{"compound": "(101̄0)-oriented SrIrRh₂Ga₄ surface", "space_group": "No. 166", "system": "slab thickness = 6.1 Å", "method": "BLYP", "WF [eV]": 3.22}